{"formula": "zinc-blende AlAs", "sg": "F-43m", "case": "La on Al's site next to a vacancy of Al, in the lowest form on its migration path", "xc": "HSE06 hybrid DFT", "remark": "not checked against measurements", "lowest eigenvalue of the elastic dipole tensor in charge state -3, with the Fermi level at the VBM (positive for lattice expansion) [eV]": -4.2, "median eigenvalue of P_ij for q = -3 and E_F = E_v (positive = lattice expansion) [eV]": 8.4, "most positive principal value of the elastic dipole tensor for charge state -3, Fermi level pinned at the VBM (positive for an expansive defect) [eV]": 9.8}
{"formula": "H-covered Si₀.₅Ge₀.₅(100) surface (2×1, 1 H on each dimer atom)", "case": "etch step (*Ge)(*GeH)(*Si)SiH + F2(g) → (*Ge)(*GeH)SiHF + *SiF (F2 breaking the Si-Si back bond), Si site, nearest neighbors before the step: H 1.49 Å, Si 2.36 Å, Ge 2.40 Å, Ge 2.45 Å, bond broken: 2.36 Å, cell area: 1.22 nm²", "xc": "r2SCAN+rVV10", "remark": "not checked against measurements; one random arrangement of the alloy", "ΔE_rxn from isolated reactants to product [eV]": -7.07}
{"formula": "α-alumina", "case": "Ge substitutional on Al neighboring a C substitutional on O, charge 0, spin 1/2, about C1 symmetry, nucleus: C with 1 Ge at 1.83 Å and 3 Al at 1.91 to 2.03 Å, part of the defect and with the most spin", "xc": "HSE06 hybrid DFT", "¹³C Fermi contact term a [MHz]": 45.1, "axial component b of the carbon-13 hyperfine tensor (A∥ = a + 2b) [MHz]": 67.0, "Voronoi atomic spin population ρ [electrons]": 0.741, "atomic s spin population ρ_s (PAW sphere) [electrons]": 0.019, "l = 1 component of the spin population in the atom's PAW sphere [electrons]": 0.374}
{"formula": "Y/Al co-doped BaTiO₃ perovskite (3 Y replacing Ba and 3 Al replacing Ti per 8 f.u.)", "case": "SQS, no configurational averaging, zero stress, space group: P1", "xc": "DFT (PBEsol)", "remark": "not checked against measurements", "highest zone-centre optical phonon frequency in the 40-atom cell without LO-TO splitting [cm⁻¹]": 802}